First-principles data

r2SCAN gives a (100)-oriented TiAg$_{4}$ surface (I4/m) (12.8 Å thick film) (remark: doubtful: the average over energy may be far from the value at the Fermi level itself, and can even change the other way) an average DOS within approximately ±0.2 eV of the Fermi level of 0.645 states/eV per atom. TM gives a (101)-oriented TiPtAu surface (P4/nmm) (9.3 Å thick film) an average DOS within approximately ±0.2 eV of the Fermi level of 0.705 states/eV per atom. r²SCAN+D3(BJ) gives a (100)-oriented SrLa$_{4}$Se$_{5}$ surface (I4/mmm) (8.5 Å thick film) an average DOS within approximately ±0.2 eV of the Fermi level of 0.557 states/eV per atom. r²SCAN+D3(BJ) predicts that a (110)-oriented ZrCu$_{2}$Zn surface (Fm-3m) (4.3 Å thick film) (remark: doubtful) has an average DOS within approximately ±0.2 eV of the Fermi level of 0.596 states/eV per atom. r2SCAN predicts that a (001) surface slab of Ti$_{3}$Zn$_{2}$O (roughly 8 angstroms thick, using the ordered phase's crystallographic axes, outermost titanium atoms replaced by hafnium) has an average DOS within approximately ±0.2 eV of the Fermi level of 0.646 states/eV per atom, a spin polarisation of the electronic states near the Fermi level of -1.58 % and a highest spin magnetic moment among all atomic sites of 1.041 μ_B. PBEsol gives a (10-10)-oriented Ti$_{3}$MoRh$_{2}$ surface (P-3m1) (7.5 Å thick film) an average DOS within approximately ±0.2 eV of the Fermi level of 0.743 states/eV per atom. HSE06 predicts that a (11-20)-oriented NbAuAl surface (P6$_{3}$/mmc) (8.8 Å thick film) has an average DOS within approximately ±0.2 eV of the Fermi level of 0.374 states/eV per atom. PBEsol predicts that a (100)-oriented BaIrGe surface (P4/nmm) (4.2 Å thick film) (remark: doubtful) has an average DOS within approximately ±0.2 eV of the Fermi level of 0.915 states/eV per atom. r²SCAN+SOC gives a (110)-oriented YCuP surface (I4$_{1}$md) (4.1 Å thick film) an average DOS within approximately ±0.2 eV of the Fermi level of 0.520 states/eV per atom. LDA gives the (110) surface of Zr3Ti2Zn (P4/mmm) (6.4 Å film) (remark: doubtful) an average DOS within approximately ±0.2 eV of the Fermi level of 1.528 states/eV per atom. HSE06 predicts that Co$_{3}$Pt$_{2}$Al (P4/mmm) has an average DOS within approximately ±0.2 eV of the Fermi level of 0.311 states/eV per atom, a spin polarisation of the electronic states near the Fermi level of -18.15 % and a highest spin magnetic moment among all atomic sites of 2.380 μ_B. rVV10 gives a (111)-oriented RhNi$_{3}$ surface (Pm-3m) (4.1 Å thick film) an average DOS within approximately ±0.2 eV of the Fermi level of 1.618 states/eV per atom, a spin polarisation of the electronic states near the Fermi level of -69.58 %, a highest spin magnetic moment among all atomic sites of 0.976 μ_B, an E$_{MAE}$ (easy axis > 0) of 0.143 meV atom⁻¹, a MAE per unit area of the film (positive for easy axis) of 0.798 mJ/m² and an element-resolved orbital moment for the most magnetic element of 0.087 μ_B. SOGGA gives a (100) film of BaCoSi2 (about 10 Å thick (on the ordered crystal's own axes), with Sr for the outermost Ba) an average DOS within approximately ±0.2 eV of the Fermi level of 0.796 states/eV per atom. r2SCAN predicts that BaMgAuGa$_{2}$ (Imm2) has an average DOS within approximately ±0.2 eV of the Fermi level of 0.450 states/eV per atom. HSEsol gives a (11-20)-oriented CuZnTe$_{2}$ surface (P3m1) (4.1 Å thick film) an average DOS within approximately ±0.2 eV of the Fermi level of 0.278 states/eV per atom. HSE06 predicts that a (10-10)-oriented Y$_{3}$PtAl$_{3}$Si$_{2}$ surface (P-62m) (17.8 Å thick film) has an average DOS within approximately ±0.2 eV of the Fermi level of 0.247 states/eV per atom. r2SCAN gives a (010)-oriented Au$_{3}$Ge$_{2}$ surface (P-1) (10.5 Å thick film) an average DOS within approximately ±0.2 eV of the Fermi level of 0.410 states/eV per atom. r²SCAN+SOC predicts that a (100)-oriented AgCuZn$_{2}$ surface (I-4m2) (3.7 Å thick film) (remark: doubtful) has an average DOS within approximately ±0.2 eV of the Fermi level of 0.437 states/eV per atom. r2SCAN gives the (010) surface of ZrNiGe (Pnma) (3.9 Å film) an average DOS within approximately ±0.2 eV of the Fermi level of 0.517 states/eV per atom. r2SCAN gives a (100)-oriented BaScAu surface (P4/nmm) (12.0 Å thick film) an average DOS within approximately ±0.2 eV of the Fermi level of 1.347 states/eV per atom. r2SCAN gives the (101) surface of Sc4ZrAg (P4/mmm) (9.3 Å film) an average DOS within approximately ±0.2 eV of the Fermi level of 1.294 states/eV per atom. PBEsol gives KSr$_{2}$RuO$_{5}$ (Immm) (remark: not the ground state) an average DOS within approximately ±0.2 eV of the Fermi level of 0.344 states/eV per atom, a spin polarisation of the electronic states near the Fermi level of 7.18 %, a modulus of rigidity (Hill average) of 40.43 GPa, a Young's modulus (Voigt–Reuss–Hill average) of 105.2 GPa, a highest spin magnetic moment among all atomic sites of 1.242 μ_B and a Poisson's ratio (Voigt–Reuss–Hill average) of 0.301. HSE06 predicts that a (10-10) surface slab of RuZn$_{2}$Si (roughly 10 angstroms thick, using the ordered phase's crystallographic axes, outermost ruthenium atoms replaced by cobalt) (remark: doubtful) has an average DOS within approximately ±0.2 eV of the Fermi level of 0.283 states/eV per atom. HSE12s predicts that Ag2CuIn4 (C2/m) has an average DOS within approximately ±0.2 eV of the Fermi level of 0.333 states/eV per atom. r2SCAN gives the (110) surface of LaYNi2Ge4 (Amm2) (5.9 Å film) an average DOS within approximately ±0.2 eV of the Fermi level of 0.450 states/eV per atom. PBEsol predicts that a (10-10)-oriented WCo$_{5}$ surface (P-62m) (15.1 Å thick film) has an average DOS within approximately ±0.2 eV of the Fermi level of 1.207 states/eV per atom, a spin polarisation of the electronic states near the Fermi level of -34.43 % and a highest spin magnetic moment among all atomic sites of 1.454 μ_B. LDA predicts that a (10-11) surface slab of AgCu$_{2}$Sn$_{4}$ (roughly 7 angstroms thick, using the ordered phase's crystallographic axes, outermost tin atoms replaced by bismuth) has an average DOS within approximately ±0.2 eV of the Fermi level of 0.350 states/eV per atom. PBEsol gives a (010)-oriented Sc$_{2}$CoSiGe surface (C2/m) (5.9 Å thick film) an average DOS within approximately ±0.2 eV of the Fermi level of 0.938 states/eV per atom. PBEsol gives a (110)-oriented Fe$_{7}$Co surface (Fmmm) (5.9 Å thick film) (remark: doubtful) an average DOS within approximately ±0.2 eV of the Fermi level of 1.471 states/eV per atom, a spin polarisation of the electronic states near the Fermi level of 8.05 % and a highest spin magnetic moment among all atomic sites of 2.037 μ_B. PBEsol predicts that a (110)-oriented YTi$_{2}$Ru$_{3}$ surface (P4/mmm) (8.8 Å thick film) (remark: doubtful) has an average DOS within approximately ±0.2 eV of the Fermi level of 0.907 states/eV per atom. LDA gives the (101) surface of W5Ir4Ni (P4/mmm) (10.8 Å film) an average DOS within approximately ±0.2 eV of the Fermi level of 0.785 states/eV per atom. rev-vdW-DF2 predicts that a (100) film of Mg4PdAl (about 10 Å thick, with Ag for the outermost Mg) (remark: doubtful) has an average DOS within approximately ±0.2 eV of the Fermi level of 0.387 states/eV per atom.